Simulation summary

Calculations on GaAg2BSe4 in I-4, tetragonal with PET-OMAD-S (machine-learned potential) yield an E_form of -0.24 eV atom⁻¹. Calculations on Ba3SrS4 in P4/mmm, tetragonal with SCAN yield an E_form of -2.43 eV atom⁻¹. With r2SCAN, we obtain for La3YTe4F4 in P2/m a hole conductivity effective mass (directional harmonic mean) of 0.491 mₑ and a highest Γ-point phonon frequency of the simulation cell of 406.7 cm⁻¹. With MACE-MPA-0 (machine-learned potential), we obtain for KInO2 in P63/mmc a cell volume per atom of 15.2 Å3/atom. Calculations on Ga2InY3La3Ge3 in C2, monoclinic ((001)-plane biaxial strain: +3%, cell clamped out of plane) with r2SCAN yield a density of states N(E) averaged over approximately E_F ± 0.4 eV of 0.699 states/eV per atom, a strain-induced change in total energy of 22.32 meV per atom and an average in-plane normal stress (+ tensile, − compressive) of 4.182 GPa. Calculations on Al2ZnNiSr in I4mm, tetragonal with HISS yield a cell volume per atom of 19.4 Å3/atom. With r2SCAN, we obtain for GaV4Ge in P4/mmm, tetragonal (+1% equibiaxial strain in (001)) an a-axis length of 3.184 Å, a c-axis lattice parameter of 8.137 Å, a ρ of 6.966 g/cm³, a mean distance to the closest neighbouring atom of 2.597 Å, a shortest V nearest-neighbour distance of 2.571 Å and a longest V bond length in the first coordination shell of 3.184 Å. With evGW@r2SCAN, we obtain for Sc3In2GaN6 in P3m1 (+2.25% shear strain between [1-100] and [0001]) a computed lowest direct bandgap of 2.329 eV.